Computed values

With r²SCAN, we obtain for AgAuAl (P-6m2) a cell volume per atom of 16.8 A^3/atom.
Calculations on TaNb2Se6 (C2/m) with r2SCAN+rVV10 yield a cell volume per atom of 22.2 A^3/atom.
Calculations on C7H5ClO2Os (P2_1/c) with r2SCAN+rVV10 yield a cell volume per atom of 12.2 A^3/atom.
With r²SCAN, we obtain for URhSi (Pnma) a cell volume per atom of 18.1 A^3/atom.